r2SCAN meta-GGA gives Y<sub>2</sub>NiS (space group Cmcm, No. 63) an avg. Bader vol. (Y) of 16.3 Å³, an avg. Bader vol. (Ni) of 24.3 Å³ and an avg. Bader vol. (S) of 26.6 Å³.